{"formula": "Cl at the Σ3 symmetric tilt GB (coherent twin, plane (112), axis [1-10]) in bcc Mo", "case": "taking the place of molybdenum atoms, 1.37 solute atoms per square nanometre", "xc": "LAK + Landauer transport", "remark": "the same calculation in r2SCAN missed its lab check on pure metals' clean boundaries", "solute contribution to the specific grain boundary resistance [fΩ m²]": 0.175, "AR [fΩ m²]": 0.842, "average electron reflection coefficient [%]": 49.3, "Landauer conductance per unit area [×10¹⁵ S/m²]": 0.5851}